Computed values

The reaction O-H* + Si2H6 → O-SiH3* + SiH4 (first ligand exchange) on a-InGaZnO4 at a surface coverage of 6.9 OH/nm² (slab area 1.16 nm² per cell) was studied in transition-state theory on r2SCAN+rVV10 (remark: this method missed its lab check on barriers; one patch of a glass that a learned potential made), where its log10 of the rate constant of crossing the barrier in s⁻¹ (from the adsorbed state, 300 °C) equals 3.1 and its log10 of the rate constant of crossing the barrier in s⁻¹ (from the adsorbed state, 400 °C) equals 4.4.

Within transition-state theory on HSE06-D3(BJ)//r2SCAN+rVV10, the reaction Cl* + H* → HCl(g) (recombinative desorption) at a threefold atom at the trench's edge and the dimer atom that it bears (In-Cl and As-H) on InAs (001) (beta2(2x4) reconstruction, otherwise clean) (periodic surface cell, 2.96 nm²) (remark: r2SCAN+rVV10 missed its lab check on barriers; the products lie above the transition state) is found to have a log10 of the rate constant of crossing the barrier in s⁻¹ (400 °C) of 4.8, a log10 of the rate constant of crossing the barrier in s⁻¹ (550 °C) of 6.3 and a log10 of the rate constant of crossing the barrier in s⁻¹ (700 °C) of 7.3.

The reaction O-H* + WF6 → O-WF5* + HF (first ligand exchange) on hydroxylated bixbyite Y2O3(111) with 3.1×10¹⁴ cm⁻² bridging OH groups (periodic surface cell, 1.94 nm²) was studied in transition-state theory on r2SCAN+rVV10 (remark: this method missed its lab check on barriers; a higher saddle may lie on the way; a more strongly bound state lies off this path; other bonds change too), where its log10 of the rate constant of crossing the barrier in s⁻¹ (from the adsorbed state, 100 °C) equals -7.8, its log10 of the rate constant of crossing the barrier in s⁻¹ (from the adsorbed state, 200 °C) equals -3.5, its log10 of the rate constant of crossing the barrier in s⁻¹ (from the adsorbed state, 300 °C) equals -0.7 and its log10 of the rate constant of crossing the barrier in s⁻¹ (from the adsorbed state, 400 °C) equals 1.2.

Within transition-state theory on rev-vdW-DF2//r2SCAN+rVV10, the reaction O-ZnEt* + H2O → O-Zn(OH)* + C2H6 (co-reactant's ligand exchange; following O-H* + ZnEt2 → O-ZnEt* + C2H6; the grafted Zn is bonded to one O and one OH of the surface) on hydroxylated rutile SnO2(110), with 4.7 terminal OH and 4.7 bridging OH per nm² (1.29 nm² cell) (remark: r2SCAN+rVV10 missed its lab check on barriers; a lower path may exist; sensitive to the slab's thickness) is found to have a log10 of the rate constant of crossing the barrier in s⁻¹ (from the adsorbed state, 300 °C) of 3.5 and a log10 of the rate constant of crossing the barrier in s⁻¹ (from the adsorbed state, 400 °C) of 4.9.

Within transition-state theory on HSE06-D3(BJ)//r2SCAN+rVV10, the reaction SiH2Cl* + H* → SiH2* + HCl(g) (elimination from an adsorbed fragment; the group's Cl leaves with the other site's H, and its Si atom bonds to that site) at an atom of a step's edge and a top atom bonded to it (Si-SiH2Cl and C-H) on otherwise H-covered 4H-SiC(000-1) with bilayer steps (2.62 nm² cell) (remark: not checked against measurements; the products lie above the transition state) is found to have a log10 of the rate constant of crossing the barrier in s⁻¹ (1100 °C) of 2.5, a log10 of the rate constant of crossing the barrier in s⁻¹ (1350 °C) of 4.1 and a log10 of the rate constant of crossing the barrier in s⁻¹ (1600 °C) of 5.3.

The reaction SH* → S* + H* (decomposition of an adsorbed fragment; the group's H moves to a surface P atom that is three or more bonds from its site, and its S atom bonds to a surface In atom that is two bonds from its site) at two bonded surface atoms (In-SH and P-H) on otherwise uncovered (110) surface of InP (periodic surface cell, 1.47 nm²) was studied in transition-state theory on HSE06-D3(BJ)//r2SCAN+rVV10 (remark: r2SCAN+rVV10 missed its lab check on barriers), where its log10 of the rate constant of crossing the barrier in s⁻¹ (from the start of the path, 400 °C) equals 7.4, its log10 of the rate constant of crossing the barrier in s⁻¹ (from the start of the path, 550 °C) equals 8.1 and its log10 of the rate constant of crossing the barrier in s⁻¹ (from the start of the path, 700 °C) equals 8.7.

Within transition-state theory on r2SCAN+rVV10, the reaction N-H* + ScCp3 → N-Sc(C5H5)2* + CpH (first ligand exchange) on β-Si3N4(0001) terminated with 6.0 NH2 and 6.0 NH groups per nm² (slab area 1.50 nm² per cell) (remark: this method missed its lab check on barriers) is found to have a log10 of the rate constant of crossing the barrier in s⁻¹ (from the adsorbed state, 100 °C) of -6.2, a log10 of the rate constant of crossing the barrier in s⁻¹ (from the adsorbed state, 200 °C) of -2.2, a log10 of the rate constant of crossing the barrier in s⁻¹ (from the adsorbed state, 300 °C) of 0.4 and a log10 of the rate constant of crossing the barrier in s⁻¹ (from the adsorbed state, 400 °C) of 2.3.

Within transition-state theory on r2SCAN+rVV10, the reaction B(C2H5)3(g) + H* → B(C2H5)2* + C2H6(g) (exchange with a surface group; the molecule's C atom bonds to the surface group's H atom, and the rest of the molecule stays on the surface) at a surface In atom on H-passivated InN(0001) (fractional H surface coverage 0.75, slab supercell with 1.30 nm² surface area per side) (remark: not checked against measurements) is found to have a log10 of the rate constant of crossing the barrier in s⁻¹ (from the adsorbed state, 400 °C) of 6.0, a log10 of the rate constant of crossing the barrier in s⁻¹ (from the adsorbed state, 550 °C) of 7.3 and a log10 of the rate constant of crossing the barrier in s⁻¹ (from the adsorbed state, 700 °C) of 8.2.

The reaction OH* + tBuOH → OtBu* + H2O (surface group's replacement) on hydroxylated anatase TiO2(001), with 4.7 terminal OH per nm² (1.28 nm² cell) was studied in transition-state theory on RPBE//r2SCAN+rVV10 (remark: not checked against measurements), where its log10 of the rate constant of crossing the barrier in s⁻¹ (from the adsorbed state, 100 °C) equals 0.2, its log10 of the rate constant of crossing the barrier in s⁻¹ (from the adsorbed state, 200 °C) equals 2.9, its log10 of the rate constant of crossing the barrier in s⁻¹ (from the adsorbed state, 300 °C) equals 4.7 and its log10 of the rate constant of crossing the barrier in s⁻¹ (from the adsorbed state, 400 °C) equals 6.0.

The etch step (*O)3Si(OH) + HF(g) + NH3(g) → (*O)3SiF + H2O(g) + NH3(g) (HF replacing OH, with NH3 as the proton's relay) on amorphous SiO2 with 1.4 × 10¹⁴ free OH groups/cm² (Si center with Si-O distances of 1.62, 1.63, 1.65 and 1.66 Å before reaction, 1.62 Å bond cleaved, 1.45 nm² simulation cell) was studied in transition-state theory on r2SCAN+rVV10 (remark: this method missed its lab check on barriers; a lower path may exist; one patch of a glass that a learned potential made; one site of one small amorphous model; the products lie above the transition state; the surface is metastable, as it has a lower form), where its log10 of the rate constant of crossing the barrier in s⁻¹ (from the adsorbed state, 25 °C) equals 1.8, its log10 of the rate constant of crossing the barrier in s⁻¹ (from the adsorbed state, 250 °C) equals 6.8 and its log10 of the rate constant of crossing the barrier in s⁻¹ (from the adsorbed state, 600 °C) equals 9.6.

Within transition-state theory on r2SCAN+rVV10, the reaction N2H4 → NHNH2* + H* (dissociative adsorption) on adsorbate-free Ta(110) (periodic surface cell, 1.23 nm²) (remark: this method missed its lab check on barriers) is found to have a log10 of the rate constant of crossing the barrier in s⁻¹ (from the adsorbed state, 100 °C) of 11.0, a log10 of the rate constant of crossing the barrier in s⁻¹ (from the adsorbed state, 200 °C) of 11.2, a log10 of the rate constant of crossing the barrier in s⁻¹ (from the adsorbed state, 300 °C) of 11.4 and a log10 of the rate constant of crossing the barrier in s⁻¹ (from the adsorbed state, 400 °C) of 11.6.

The etch step (*GeH)(*Si)2Si(OH) + HF(g) + HF(g) → (*GeH)(*Si)2SiF + HF(g) + H2O(g) (HF replacing OH, with a second HF as the proton's relay) on dimerized Si0.5Ge0.5(100) with OH at the Si end and H at the Ge end of each dimer, on alternating sides of the row (initial d(Si–O) = 1.66 Å, d(Si–Si) = 2.35 and 2.36 Å, d(Si–Ge) = 2.47 Å at the reacting Si, 1.66 Å bond cleaved, 1.22 nm² supercell) was studied in transition-state theory on r2SCAN+rVV10 (remark: this method missed its lab check on barriers; one random arrangement of the alloy; the products lie above the transition state), where its log10 of the rate constant of crossing the barrier in s⁻¹ (from the adsorbed state, 25 °C) equals -3.2, its log10 of the rate constant of crossing the barrier in s⁻¹ (from the adsorbed state, 250 °C) equals 3.1 and its log10 of the rate constant of crossing the barrier in s⁻¹ (from the adsorbed state, 600 °C) equals 6.5.

The reaction O-H* + O-Ti(NMe2)3* → (O)2Ti(NMe2)2* + HNMe2 (later ligand exchange; following O-H* + Ti(NMe2)4 → O-Ti(NMe2)3* + HNMe2; the grafted Ti is bonded to one O and one OH of the surface) on hydroxylated hexagonal-phase La2O3 (0001) (OH coverage = 10.0 nm⁻²) (periodic surface cell, 1.20 nm²) was studied in transition-state theory on r2SCAN+rVV10 (remark: this method missed its lab check on barriers), where its log10 of the rate constant of crossing the barrier in s⁻¹ (100 °C) equals 11.6, its log10 of the rate constant of crossing the barrier in s⁻¹ (200 °C) equals 11.8, its log10 of the rate constant of crossing the barrier in s⁻¹ (300 °C) equals 12.0 and its log10 of the rate constant of crossing the barrier in s⁻¹ (400 °C) equals 12.1.

Within transition-state theory on RPBE//r2SCAN+rVV10, the ligand transfer F* + CH3COCl → Cl* + CH3COF, which hands Cl to a top Zn atom (originally bonded to 4 F and 1 O) on fluorinated wurtzite ZnO(10-10) with 11.9 F/nm² (1.34 nm^2 surface supercell) (remark: r2SCAN+rVV10 missed its lab check on barriers; a higher saddle may lie on the way; other bonds change too; the barrier may be largely the molecule's release from another site; the surface is metastable, as it has a lower form) is found to have a log10 of the rate constant of crossing the barrier in s⁻¹ (from the adsorbed state, 150 °C) of -1.3.

Within transition-state theory on rev-vdW-DF2//r2SCAN+rVV10, the reaction F* + H* → HF(g) (recombinative desorption) at facing atoms of two dimer rows (Ge-F and Sn-H) on otherwise uncovered germanium (001) surface with 2×1 periodicity (periodic surface cell, 2.56 nm²) (remark: r2SCAN+rVV10 missed its lab check on barriers) is found to have a log10 of the rate constant of crossing the barrier in s⁻¹ (300 °C) of 3.5, a log10 of the rate constant of crossing the barrier in s⁻¹ (400 °C) of 4.9 and a log10 of the rate constant of crossing the barrier in s⁻¹ (500 °C) of 6.0.

The etch step (*Ge)GeBr3 + HF(g) + H2O(g) → *GeH + GeBr3F(g) + H2O(g) (HF breaking the last Ge-Ge back bond, with H2O as the proton's relay) on H-terminated Ge(111) (one H per surface Ge atom) (supercell cross-section 1.25 nm²) was studied in transition-state theory on HSE06-D3(BJ)//r2SCAN+rVV10 (remark: r2SCAN+rVV10 missed its lab check on barriers; a lower path may exist), where its log10 of the rate constant of crossing the barrier in s⁻¹ (from the adsorbed state, 25 °C) equals -34.9, its log10 of the rate constant of crossing the barrier in s⁻¹ (from the adsorbed state, 250 °C) equals -15.1 and its log10 of the rate constant of crossing the barrier in s⁻¹ (from the adsorbed state, 600 °C) equals -4.5.